## beta-Ge3N4 (P63/m), started as P63/m
optB86b-vdW results
remark: doubtful: it includes the strain energy of another functional's geometry
ΔE relative to I4̄3d: -30.52 meV per atom

## γ-Si3N4 (Fd-3m)
PET-OMat-S (machine-learned potential) results
ΔE relative to I4̄3d: 56.33 meV per atom